Simulation summary

Ge₂NTi₂Y₂ (space group I4/mmm, tetragonal)
functional: DFT (r2SCAN)
nearest neighbours (Ti–N): 2.06 Å
nearest neighbours (Y–N): 2.52 Å
nearest neighbours (Ti–Ge): 2.81 Å